Relaxed structures from a DFT study of MoCp2Cl2 adsorbed on Mo(110) precovered with 3.4 C2H5 per nm²

They can include metastable forms and reference structures, such as a clean host or a free molecule. Learned potentials proposed many of the starting structures, and made any amorphous part.

A slab (C22Cl2H40Mo101), relaxed in rev-vdW-DF2 with the first 50 atoms held:
165
Lattice="13.6343 0 0 -4.5448 12.8545 0 0 0 27.5" pbc="T T F"
Mo 0 0 6
Mo 2.727 0 6
Mo 5.454 0 6
Mo 8.181 0 6
Mo 10.907 0 6
Mo -0.909 2.571 6
Mo 1.818 2.571 6
Mo 4.545 2.571 6
Mo 7.272 2.571 6
Mo 9.998 2.571 6
Mo -1.818 5.142 6
Mo 0.909 5.142 6
Mo 3.636 5.142 6
Mo 6.363 5.142 6
Mo 9.089 5.142 6
Mo -2.727 7.713 6
Mo 0 7.713 6
Mo 2.727 7.713 6
Mo 5.454 7.713 6
Mo 8.181 7.713 6
Mo -3.636 10.284 6
Mo -0.909 10.284 6
Mo 1.818 10.284 6
Mo 4.545 10.284 6
Mo 7.272 10.284 6
Mo 0.909 1.286 8.226
Mo 3.636 1.286 8.226
Mo 6.363 1.286 8.226
Mo 9.089 1.286 8.226
Mo 11.816 1.286 8.226
Mo 0 3.856 8.226
Mo 2.727 3.856 8.226
Mo 5.454 3.856 8.226
Mo 8.181 3.856 8.226
Mo 10.907 3.856 8.226
Mo -0.909 6.427 8.226
Mo 1.818 6.427 8.226
Mo 4.545 6.427 8.226
Mo 7.272 6.427 8.226
Mo 9.999 6.427 8.226
Mo -1.818 8.998 8.226
Mo 0.909 8.998 8.226
Mo 3.636 8.998 8.226
Mo 6.363 8.998 8.226
Mo 9.089 8.998 8.226
Mo -2.727 11.569 8.226
Mo 0 11.569 8.226
Mo 2.727 11.569 8.226
Mo 5.454 11.569 8.226
Mo 8.181 11.569 8.226
Mo 5.465 0.003 10.444
Mo 13.628 0.011 10.412
Mo -0.903 2.569 10.449
Mo 4.547 2.559 10.448
Mo 3.652 5.145 10.438
Mo -0.002 7.718 10.445
Mo -3.64 10.322 10.435
Mo -0.893 10.27 10.437
Mo 1.817 10.3 10.446
Mo 1.815 2.585 10.452
Mo 7.273 2.572 10.456
Mo 9.991 2.579 10.457
Mo 6.37 5.133 10.463
Mo 0.906 5.154 10.455
Mo 9.064 5.173 10.464
Mo 11.807 5.151 10.478
Mo 2.724 7.717 10.462
Mo 5.469 7.673 10.462
Mo 8.179 7.717 10.477
Mo 10.898 7.724 10.483
Mo 4.549 10.258 10.45
Mo 7.255 10.268 10.476
Mo 3.653 12.847 10.484
Mo 6.375 12.839 10.453
Mo -1.809 12.853 10.461
Mo 3.62 9.02 12.518
Mo -2.69 11.603 12.542
Mo 1 1.279 12.588
Mo 3.637 1.33 12.626
Mo 9.128 1.3 12.578
Mo 11.872 1.309 12.597
Mo 2.68 3.838 12.591
Mo 5.462 3.874 12.578
Mo 10.884 3.874 12.551
Mo 1.826 6.377 12.556
Mo -1.813 9.012 12.571
Mo 0.027 11.598 12.578
Mo 2.712 11.563 12.643
Mo 6.3 1.286 12.654
Mo 8.214 3.788 12.679
Mo -0.085 3.854 12.677
Mo 4.523 6.425 12.66
Mo 9.941 6.435 12.711
Mo -0.951 6.452 12.692
Mo 7.244 6.458 12.732
Mo 0.893 8.947 12.675
Mo 6.405 9.02 12.697
Mo 9.07 9.075 12.659
Mo 5.384 11.584 12.738
Mo 8.187 11.665 12.677
H 8.6 6.435 14.123
C 2.52 2.101 14.402
C 12.113 3.062 14.368
C 5.552 5.454 14.388
C 0.832 7.296 14.431
C 1.442 12.296 14.423
C 8.15 2.198 14.472
H 3.84 6.926 14.527
C 7.571 9.951 14.55
H 5.762 0.528 14.639
H 1.44 1.747 14.563
H 11.966 1.974 14.61
H 2.428 3.235 14.572
H 0.534 4.037 14.645
H 0.694 9.569 14.632
C 6.055 10.187 14.6
H 0.384 11.866 14.575
H 11.169 3.543 14.728
H 5.528 4.349 14.653
H 8.292 4.46 14.701
H 6.57 5.804 14.701
H 1.681 6.62 14.735
H 8.955 1.46 14.757
H 7.201 1.733 14.803
Cl 11.314 6.139 14.817
H -0.064 6.751 14.781
Cl -2.992 9.356 14.758
C 8.156 11.266 14.871
C 5.819 11.609 14.906
C 7.123 12.234 14.991
Mo 8.449 8.085 15.059
H 5.405 9.455 15.097
C -0.356 3.585 15.211
C 4.499 6.222 15.17
C 0.918 8.607 15.214
C 8.33 3.487 15.282
H 9.161 11.412 15.266
H 2.824 10.862 15.383
H 11.819 0.352 15.458
H 4.995 11.935 15.542
C 2.271 11.787 15.621
H 3.327 0.496 15.655
C 3.267 1.596 15.653
H 4.292 1.998 15.681
H 3.774 5.561 15.666
H 1.91 8.762 15.66
H 0.097 2.789 15.82
H 9.311 3.52 15.778
H -0.679 4.412 15.858
H 4.941 6.925 15.891
H 3.01 12.547 15.914
H 7.537 3.599 16.04
H 0.146 8.651 16.001
H 1.638 11.581 16.502
H 2.759 1.905 16.586
H 6.705 6.008 16.641
H 9.371 5.681 16.823
C 7.428 6.804 16.775
C 8.833 6.617 16.935
C 7.14 8.192 16.955
H 6.157 8.656 16.965
C 9.415 7.873 17.208
C 8.381 8.86 17.224
H 10.479 8.06 17.336
H 8.506 9.921 17.423
